reduced-density amorphous InGaZnO4 (ρ = 4.75 g cm⁻³), O atom (bonded to 1 Ga and 2 Zn; to 2 Ga and 2 Zn without the defect; 2.74 Å from the defect) at an O vacancy holding two H (charge +2; as one H on metal and a hydroxyl; the missing O was bonded to 1 In, 1 Ga and 1 Zn; nearest metals Ga at 1.8 Å, In at 2.1 Å, Zn at 2.6 Å, Ga at 3.1 Å and Zn at 3.8 Å) by HSE06 on r2SCAN geometries (remark: such values missed their lab check; a learned potential made the glass) → C_Q (e²qQ/h) of ¹⁷O 4.04 MHz